Simulation summary

- monoclinic InGaAs₂O₈ in C2: GGA-PBEsol (remark: doubtful: the cell and its end members may not have kept one structure) mixing energy relative to GaAsO₄ and InAsO₄ in the C2221 structure 2.009 meV/atom